* TiMoS3Se in P3m1, +1.5% biaxial strain in the (0001) plane, other dimensions held: GFN1-xTB (tight binding) (remark: doubtful: it relaxed to a cell whose proportions differ from the given one's by over 8%) density of states within about 0.4 eV of the Fermi energy 0.524 states/eV per atom, total energy per atom referenced to zero strain 4.316 meV/atom, mean in-plane stress σ∥ (positive = tensile) 2.443 GPa
* magnetite (Fe3O4) in Fd-3m: PBE density of states within about 0.4 eV of the Fermi energy 0.475 states/eV per atom, spin polarisation near the Fermi level -72.59 %, maximum atom-resolved spin moment 3.392 μB [experiment: ordered moment = 4 μB (powder, for Fe, 298 K, A (tetrahedral) site, room temperature uncertain)]
* ZrMoO4 in P21, No. 4: PBE density of states within about 0.4 eV of the Fermi energy 0.415 states/eV per atom
* Ag5CuSn2 in Pm, No. 6, ε = +2% along [010], all other strain components zero: PBEsol density of states within about 0.4 eV of the Fermi energy 0.272 states/eV per atom, total energy per atom referenced to zero strain 3.246 meV/atom, uniaxial stress (tension positive) 2.745 GPa